TiVC₂ (space group R3m) / r2SCAN / V/N: 9.7 Å3/atom
CsRbPb2I6 (space group Pmn21) / HLE17 / calculated electronic band gap: 3.18 eV